DFT results

formula	symmetry	system	functional	remark	result
amorphous InGaO_x (In/Ga = 2/1)	-	Ga atom (bonded to 5 O; 3.46 Å from the defect) at an O vacancy holding one H (charge +1; as H on metal; the missing O was bonded to 2 In and 2 Ga; nearest metals Ga at 1.8 Å, In at 2.2 Å, Ga at 2.3 Å, In at 2.4 Å and Ga at 3.4 Å)	r2SCAN meta-GGA	such values missed their lab check; a learned potential made the glass; the structure isn't a minimum in HSE06	nuclear quadrupole coupling constant C_Q of ⁷¹Ga -15.5 MHz; quadrupolar asymmetry 0.34
gas-phase formation of Nb(CH₃CH₂O)Cl₄ and HCl from NbCl₅ and CH₃CH₂OH by protonolysis	-	-	transition-state theory with Eckart tunneling on r²SCAN-D4//ωB97X-D3(BJ)	the same calculation in ωB97M-V missed its lab check on rates; overstated, as the saddle lies below the reactants	log10(k∞/cm³ molecule⁻¹ s⁻¹) at 100 °C -12.4; log10(k∞/cm³ molecule⁻¹ s⁻¹) at 200 °C -12.9; log10(k∞/cm³ molecule⁻¹ s⁻¹) at 300 °C -13.1; log10(k∞/cm³ molecule⁻¹ s⁻¹) at 400 °C -13.3
Ru(0001) (clean)	-	band of the rock of CH3 bonded to C (mixed with the symmetric N-C stretch of CH bonded to two C and N; the 4th highest in wavenumber of 5 such; one mode per cell) at the reacting site after the step SiH3(NiPr2) → SiH3* + NiPr2*, 1.0 nm² surface cell	DFT (PBEsol)	not checked against measurements; the product may have lower forms	per-cell infrared absorption intensity for light polarized normal to the surface 0.5 km/mol
amorphous multicomponent oxide with In, Ga and Zn cations in a mole ratio of 1:2:1	-	O atom (of a hydroxyl; neighbours Zn at 1.93 Å (which has 6 O), Zn at 2.02 Å (5 O); H at 0.967 Å; 0.97 Å from the defect) at interstitial H (charge -1; as a hydroxyl; nearest metals Zn at 2.3 Å, Zn at 2.4 Å, Zn at 2.6 Å, Ga at 2.8 Å and Ga at 3.5 Å)	r²SCAN ΔSCF	a learned potential made the glass; metals trap two of the electrons, and in HSE06 such forms are almost never as stable as charge +1; includes a lasting rearrangement of the glass; without the cell's charged background, about 0.2 eV higher per unit of positive charge	oxygen 1s core-level binding energy minus its mean value in the film without defects 0.80 eV
hydrogen transfer to the surface (SiH₂I₂* → SiHI₂* + H*) on Si-terminated C54-TiSi₂(111) with an initial I adatom density of 5.9 nm⁻²	-	supercell area of 1.36 nm²	optB88-vdW//rev-vdW-DF2	the same calculation in rev-vdW-DF2 missed its lab check on clean surfaces' barriers; the surface itself rearranges; the layer rearranges into a higher form than its reference, and a lower one may exist; the layer has a lower arrangement that the search missed; only an estimate, as no saddle converged	Ea of the reverse step, with the products adsorbed apart as the reference 1.30 eV
the gas-phase ligand exchange SiCl(CH3)3 + SiCl(CH3)3 → SiCl2(CH3)2 + Si(CH3)4	-	-	transition-state theory with Eckart tunneling on PW6B95-D3(BJ)//ωB97X-D3(BJ)	not checked against measurements; one step's saddle wasn't found in DFT	log10(k∞/cm³ molecule⁻¹ s⁻¹) at 100 °C -46.8; log10(k∞/cm³ molecule⁻¹ s⁻¹) at 200 °C -40.2; log10(k∞/cm³ molecule⁻¹ s⁻¹) at 300 °C -35.9; log10(k∞/cm³ molecule⁻¹ s⁻¹) at 400 °C -32.8
3C-SiC	F-43m	Cr on Si's site, 3C polytype, charge +1, spin 1/2, about D2d symmetry, nucleus: Si with 4 C at 1.88 to 1.92 Å, 3.09 Å from the atom with the most spin, mean of 4 alike	PBEsol on HSE06 geometries	the isotropic part lacks core polarization	Fermi-contact hyperfine coupling a for silicon-29 -4.58 MHz; axial spin-dipolar term b of the ²⁹Si A-tensor (A∥ = a_iso + 2b) 0.52 MHz
aqueous cleavage of the In-O bond of In(OH)2(H2O)-OSn(OH)3 (a cluster model of an oxide of In, Ga, Zn or Sn, such as IGZO or ITO) by water	-	microsolvated by 3 additional waters, hydrolysis in pure water	B3LYP-D4/C-PCM	this method missed its lab check; the metal has fewer neighbors than in many solids, so may react far more easily than its film; the metal may hold too few waters; ωB97M-V's barriers on metals are below measured ones; forms with a further bridge, which can be much lower, were left out	Gibbs free energy increase at 25 °C between the two points that define the ωB97M-V barrier 44.1 kJ mol⁻¹
HfZrO4	Pc	La on Zr's site next to W on Hf's site, polar orthorhombic phase, Hf and Zr in alternate (001) planes, charge -1, spin 1, about C1 symmetry, nucleus: Hf with 7 O at 2.05 to 2.24 Å, 3.5 Å from the atom with the most spin	DD-PBE0 on HSE06 geometries	-	atomic spin population (Voronoi partitioning) 0.003 electrons
H-substituted cubic SrTiO₃ (Pm-3m) ([H] = 1.0×10²¹ cm⁻³, 2.08% of O sites)	-	periodic array of neutral dopants, at the undoped r2SCAN lattice, site symmetry 4/mmm	r2SCAN meta-GGA	not checked against measurements	mean nearest-neighbour distance of hydrogen 2.037 angstrom; distance of H from the ideal lattice position 0.00 angstrom; mean nearest-neighbour distance at the substitution site in the pristine host 1.953 angstrom
a shorted capacitor of polar (Pca21) ZrO2 (111) between Au(111) electrodes	-	6 cation planes thick, fcc Au strained to fit the film, abrupt single-domain model, polarization counted from cubic fluorite	LDA on r²SCAN+rVV10 geometries	not checked against measurements; the electrode is strained by up to 6.8%; an electrode reconstructed	Ez in the film (+z along the out-of-plane polarization) -1.9 MV/cm
interstitial C near the SiO₂ interfaces with the +c and −c polar faces of 4H-SiC (interface model 3)	-	4.9 Å into the amorphous SiO₂ from interface 1, the Si face, (0001), of 4H-SiC against SiO₂, bonded to 1 O + 1 Si at charge +2, bonded to 1 O + 2 Si at charge -1	TASK	one site in one model; includes a wider rearrangement of the stack; the same calculation in HSE06 missed its lab check	thermodynamic transition level ε(0/-1) relative to the 4H-SiC valence band maximum 2.71 eV
wet-chemical oxidation of the Ge–Ge bond in the germanium model Ge(GeH₃)₂(OH)-GeH₃ with aqueous H₂SO₅ as the oxidant	-	3 more explicit waters, c(etchant) = 1 mol/L, etchant preassembled, oxidation in one step	ωB97M-V/SMD//B3LYP-D4	this method missed its lab check; the change with temperature is unreliable; B3LYP-D4 and ωB97M-V disagree, so the saddle may be misplaced; probably too high, as this functional overestimates saddles with a long O-O bond; ωB97M-V's barriers for Ge and SiGe are far above those from measured etch rates	maximum Gibbs energy rise from the reactants or any minimum to a later transition state at 80 °C 117.9 kJ mol⁻¹; log10 of the pseudo-first-order Eyring rate constant per bond in s⁻¹ at 80 °C and 1 mol/L preassociated etchant -4.6; maximum Gibbs energy rise from the reactants or any minimum to a later transition state at 130 °C 127.2 kJ mol⁻¹; log10 of the pseudo-first-order Eyring rate constant per bond in s⁻¹ at 130 °C and 1 mol/L preassociated etchant -3.6
solid Sr(C5Me5)2(thf)2	-	crystalline molecular solid, C2/c symmetry, primitive-cell Z = 4	rev-vdW-DF2	this method missed its lab check on differences between like compounds; this functional's sublimation energies depend on the pseudopotentials	heat of sublimation at 298 K 175.7 kJ mol⁻¹
heavily doped InGaZnO₄ (R3m) in which 3.1×10²¹ lead atoms per cm³ replace 25% of the gallium atoms	-	crystal with separate Ga and Zn layers, periodically repeated neutral dopants, lattice parameters fixed at the undoped r2SCAN values	r2SCAN meta-GGA	not checked against measurements	mean linear eigenstrain of the cell 1.632 %; stress-free strain along c 1.008 %; basal-plane strain upon cell relaxation 1.944 %; Δa/a per unit doping concentration 5.32 Å^3; computed strain-only band gap change ΔEg on doping -0.173 eV
silicon oxidation by aqueous H₂O₂ in the cluster approximation (Si-Si bond of Si(SiH₃)(OH)₂-SiH₃)	-	explicit solvation by 4 extra waters, 1 molar etchant, oxidation in more than one elementary step	LC-ωPBE-D3(BJ)/SMD//B3LYP-D4	this method missed its lab check; in ωB97M-V/SMD it lies below a neighboring minimum, so is no barrier from that side	Gibbs free energy of the first transition state (Si-O bond formation and H transfer) relative to the separated reactants at 25 °C 68.9 kJ mol⁻¹